| formula | space group | system | functional | remark | result | measured |
|---|---|---|---|---|---|---|
| GeBi3SbS7 | P3m1 | -2% biaxial strain in the (0001) plane | WC | - | calculated direct band gap 0.524 eV | - |
| CdKSb | P4/nmm | +1.5% uniaxial strain along [110] | PBEsol | doubtful | frequency of the lowest Γ-point optical mode (negative values denote imaginary frequencies) 34.66 cm^-1 | - |
| tetragonal BaTiO3 | P4mm | -2.4% biaxial strain in the (001) plane | RPBE | - | calculated direct band gap 2.609 eV | unstrained BaTiO3 (tetragonal, P4mm): smallest direct gap 3.05 eV (single crystal, 298 K, from k^2 extrapolation, optical absorption edge) |
| Ni6AlBi | Pmm2 | - | LDA | - | average volume per atom 11.8 A^3/atom | - |
| Cu3MgO4 | P-43m | at 8 GPa | MS2 | - | density of states within about 0.2 eV of the Fermi energy 0.520 states/eV per atom; spin polarization near EF -87.07 %; maximum site-projected spin moment 0.645 Bohr magnetons | - |
| Ta5P6 | P6_3/mcm | +1% uniaxial strain along [11-20] | PBE | - | average volume per atom 17.0 A^3/atom | - |
| Hg2PbI6 | R3m | - | MACE-MPA-0+D3(BJ) (machine-learned potential) | - | C11 17.62 GPa; C12 27.89 GPa; C13 7.89 GPa; C33 20.21 GPa; C44 3.51 GPa | - |
| BaSnRu2O6 | Imm2 | - | HSEsol | - | net magnetic moment μ 0.40 μ_B/atom | - |
| AlInO3 | R32 | - | PBE | - | calculated Eg 2.54 eV | - |
| BeO | F-43m | - | PET-OMAD-S (machine-learned potential) | - | aggregate compressional wave velocity VP 11.49 km/s; shear sound speed (polycrystalline) 6.861 km/s; Debye characteristic temperature from elastic data 1189 K | BeO (P63mc): longitudinal speed of sound 12.15 km/s (298 K), transverse speed of sound 7280 m/s (porosity 0.006), Debye temperature 1173 K |
| CaCsBr3 | P6_3/mmc | - | PBEsol | - | average volume per atom 36.3 A^3/atom | - |
| TiHfSrBaO6 | Pmmm | -3% uniaxial strain along [001], other dimensions held | PBE+U | - | E(ε) − E(0) 12.37 meV atom⁻¹; uniaxial stress (tension positive) -9.971 GPa | - |
| Rb2PtCl4 | P4/mmm | - | PET-OMAD-S (machine-learned potential) | - | average volume per atom 31.6 A^3/atom | - |
| InGaN2 | Cm | - | GLLB-SC | - | electron effective mass 0.09 mₑ | - |
| Ni3LaBa2O7 | Pmmm | - | optB88-vdW | - | density of states within about 0.4 eV of the Fermi energy 0.623 states/eV per atom; spin polarization near EF -34.11 %; maximum site-projected spin moment 0.616 Bohr magnetons | - |
| NbWSe2Te2 | P-6m2 | -1.5% uniaxial strain along [11-20], other dimensions held | rev-vdW-DF2 | - | average distance from each atom to its closest neighbor 2.666 Å; shortest Te nearest-neighbour distance 2.725 Å; distance from tellurium to the furthest atom in its first coordination sphere 2.733 Å | - |